- gaseous NiCl(OH)⁺, quartet, cation of: chloro(hydroxo)nickel: PBE0-D3(BJ)//ωB97X-D3(BJ) (remark: the doublet is spin-contaminated, so the true gap may differ much) ΔE_elec (doublet − quartet) 0.30 eV
- one Pd atom on suspended single-layer 1H-MoS2 with a vacancy cluster of one Mo plus three nearest-neighbour S atoms, cut from the top face: r2SCAN+rVV10 (remark: this method missed its lab check) E_b at the lowest-energy site, relative to the free atom (positive = bound) 5.06 eV, energy of the transition state for crossing the sheet, with the free atom as zero -4.36 eV, energy of the Pd atom at its global minimum site, bulk Pd as reference -0.62 eV, energy of the penetration transition state referenced to bulk Pd 0.08 eV, most favorable site energy, adatom on the perfect sheet as reference -2.41 eV, energy relative to an adatom on the pristine sheet at the transition state for passing through -1.71 eV
- alpha-Si3N4 [P31c], H on N's site, on the 2a site with 3 Si neighbours at a mean 1.73 Å: HSE06 (remark: a further charge may be stable; the carriers may be the host's own; a charge may not be stable) lower end of the stable charge-state range -4 e
- tetragonal SnAuCu [I4/mmm, tetragonal]: GGA-PBEsol (remark: not checked against measurements) electron-phonon coupling strength λ 0.434, transport electron-phonon coupling constant λ_tr along a 0.466, transport EPC constant λ_tr (c axis) 0.413, logarithmic mean phonon energy, ω_log 7.56 meV
- single O-for-Mo substitution 2.4 Å deep in the Si-terminated (10-11) slab of hexagonal MoSi2, O does not stay on-site when relaxed: RPBE on rescaled rev-vdW-DF2 geometries (remark: the same calculation in rev-vdW-DF2 missed its lab check on pure metals; metastable, as the impurity lies over 1 eV lower away from the site) energy to replace one molybdenum atom with oxygen, using gaseous H2O minus H2 as the source and solid molybdenum as the sink 2.99 eV, energy of the impurity at this site relative to the same kind of site 4.6 Å deep (negative means more stable here) -0.59 eV
- amorphous AlOF, reaction Al* + 3 F* + 2 H(Me2amd)(g) → Al vacancy + AlF(Me2amd)2(g) + 2 HF(g) (Me2amd = N,N'-dimethylacetamidinate) at a top Al atom (originally bonded to 4 F and 2 O), in a rebuilt form of the surface, 1.39 nm² cell: rev-vdW-DF2//r2SCAN+rVV10 (remark: r2SCAN+rVV10 missed its lab check on which materials etch; one site of one small amorphous model) overall ΔE per removed atom 4.92 eV
- the gas-phase dissociative electron attachment e⁻ + In(C5Me5)Me → In(C5Me5) + CH3⁻: PBE0-D3(BJ)//ωB97X-D3(BJ) (remark: not checked against measurements) thermochemical threshold E_th(0 K) 0.41 eV
- single H adatom on a freestanding 1T-HfSe2 monolayer: r2SCAN+rVV10 (remark: depends on the cell's size; not checked against measurements) neutral defect formation energy referenced to H2 gas 1.18 eV
- acidic Ge–O hydrolysis (cluster: GeCl3-OGeH3, model for: GeO2, etchant: aq. H3O⁺), 1 M etchant, 3 more waters treated explicitly, associative channel: PBE0-D3(BJ)/SMD//B3LYP-D4 (remark: this method missed its lab check) product-complex free energy at 25 °C, referenced to the free reactants 37.5 kJ/mol
- a-HfO2 with an OH site density of 6.7 sites/nm², reaction HfCl4 → HfCl3* + Cl* at a full inhibitor layer of butylamine (bound by BuNH2 + OH* → C4H10N* + H2O; 4.2 per nm²), 1.19 nm² surface unit cell: optB88-vdW//r2SCAN+rVV10 (remark: not checked against measurements; one patch of a glass that a learned potential made; other bonds change too) ΔE, separated reactants → adsorbed products -2.11 eV
- hydroxyl-terminated MgO(111) with 13.1 bridging OH groups per square nanometer, C atom (in C6H6N; bonded to H and 2 C; one of 5 alike) of the adsorbed product of the step OH* + aniline → NHPh* + H2O, adsorption density 1.09 nm⁻²: PBEsol ΔSCF on r2SCAN+rVV10 geometries (remark: not checked against measurements; the product may have lower forms) core-level C 1s binding-energy shift (relative to C bonded to H and 2 C in gaseous aniline, 1.39 and 1.40 Å from its heavy neighbours) -2.84 eV
- gaseous MoF5(SMe)⁺, doublet, cation of: pentafluoro(methanethiolato)molybdenum: ωB97X-D3(BJ) maximum F-Mo-S angle 179 °